compound, case, functional, remark, energy relative to the wurtzite phase [meV per formula unit]
zinc blende Al0.67Sc0.33N with Mg on 12.5% of the cation sites and compensating vacancies on 4.17% of the N sites, "stress-free, one quasi-random Al26Sc16Mg6N46 cell", LDA, not checked against measurements, 134.4
"Ca+Zr co-substituted GaN in the zinc blende structure (cation site fractions: Ca 4.17%, Zr 4.17%)", "σ = 0, single SQS configuration, Ga44Ca2Zr2N48", r²SCAN+rVV10, not checked against measurements, 34.7
B1-phase Ga0.75Sc0.25N with Al occupying 25% of cation sites, "σ = 0, single SQS configuration, Ga24Sc12Al12N48", HSE06 on r²SCAN+rVV10 geometries, the same calculation in r2SCAN+rVV10 missed its lab check, 424.1
"Mg+Hf co-substituted Al0.67Sc0.33N in the zinc blende structure (cation site fractions: Mg 8.33%, Hf 8.33%)", "σ = 0, single SQS configuration, Al24Sc16Hf4Mg4N48", r²SCAN+rVV10, not checked against measurements, 138.5
B1-phase GaN with Zn occupying 8.33% and Ta occupying 4.17% of cation sites, "σ = 0, single SQS configuration, Ga42Zn4Ta2N48", PBEsol, the same calculation in r2SCAN+rVV10 missed its lab check, 759.7
B1-phase AlN with Sc occupying 4.17% of cation sites, "σ = 0, single SQS configuration, Al46Sc2N48", r²SCAN+rVV10, this method missed its lab check, 278.0
layered hexagonal (held flat) Al0.67Sc0.33N with Zn on 12.5% of the cation sites and compensating vacancies on 4.17% of the N sites, "stress-free, one quasi-random Al26Sc16Zn6N46 cell", PBEsol, not checked against measurements, 18.3
zinc blende GaN with Sc on 25% of the cation sites, "stress-free, one quasi-random Ga36Sc12N48 cell", PBEsol, not checked against measurements, 19.7
Ge-doped zinc-blende Al0.67Sc0.33N (6.25% of cation sites) with 2.08% compensating cation vacancies, "σ = 0, single SQS configuration, Al28Sc16Ge3N48", r2SCAN, not checked against measurements, 99.8
B1-phase Al0.83Sc0.17N with Gd occupying 16.7% of cation sites, "σ = 0, single SQS configuration, Al32Sc8Gd8N48", r²SCAN+rVV10, this method missed its lab check, 254.7
rock salt Al0.67Sc0.33N with compensating vacancies on 2.08% of the cation sites and compensating vacancies on 2.08% of the N sites, "σ = 0, single SQS configuration, Al31Sc16N47", r2SCAN, the same calculation in r2SCAN+rVV10 missed its lab check, 103.9
"layered hexagonal GaN co-doped with 25 cat% Mg and 12.5 cat% Ta, held flat", "σ = 0, single SQS configuration, Ga30Mg12Ta6N48", LDA, not checked against measurements, 195.3
B1-phase AlN with Sc occupying 50% of cation sites, "σ = 0, single SQS configuration, Al24Sc24N48", HSE06 on r²SCAN+rVV10 geometries, the same calculation in r2SCAN+rVV10 missed its lab check, 10.5
rock salt AlN with compensating vacancies on 2.08% of the cation sites and compensating vacancies on 2.08% of the N sites, "Al47N47 supercell, cell shape and volume relaxed to zero stress", PBEsol, the same calculation in r2SCAN+rVV10 missed its lab check, 156.7
sphalerite-type Ga0.75Sc0.25N with B occupying 12.5% of the cation sublattice, "σ = 0, single SQS configuration, Ga30Sc12B6N48", HSE06 on r²SCAN+rVV10 geometries, not checked against measurements, 46.8
"layered hexagonal GaN co-doped with 4.17 cat% Mg and 2.08 cat% Nb, held flat", "σ = 0, single SQS configuration, Ga45Mg2NbN48", PBEsol, not checked against measurements, 409.9